Simulation summary

Crystal; System; Method; Remark; Log10 of the prefactor of the reaction from the adsorbed state in s⁻¹ (250 °C); Log10 of the rate constant of the reaction from the adsorbed state in s⁻¹ (250 °C)
clean Ru(0001); "reaction SiH2(NEt2)2 → C8H21N2Si* + H* (by C-H scission; SiH2(NEt2)2 = bis(diethylamino)silane) at a full inhibitor layer of butanethiol (bound by BuSH → C4H9S* + ½ H2; 5.7 per nm²), less one molecule per cell,, 1.57 nm² slab cell, gas phase at 10 Pa"; transition-state theory on r²SCAN+rVV10; "not checked against measurements; an unconfirmed saddle; with estimated vibrations"; 11.4; 1.5
clean W(110); "reaction [C3H4F3S]* + Hf(NMe2)4 → NMe2* + [C3H4F3S]Hf(NMe2)3 (Hf(NMe2)4 = tetrakis(dimethylamido)hafnium) at a full inhibitor layer of CF3C2H4SH (bound by CF3C2H4SH → C3H4SF3* + ½ H2; 6.1 per nm²), 1.48 nm² slab cell, gas phase at 10 Pa"; transition-state theory on r²SCAN+rVV10; "not checked against measurements; an inhibitor lifts off the surface, over an unknown barrier; from a constrained structure, not a true saddle; with estimated vibrations"; 8.5; -85.5